Formula, Symmetry, Theory, rms vibrational amplitude of oxygen along a single axis at 298 K with the HSE06 hybrid functional [angstrom], Phonon band centre ω_av of O at the HSE06 level [cm^-1]
rhombohedral O12Sc6W, R-3, harmonic phonons in HSE06 (as a correction to r2SCAN's), 0.078, 447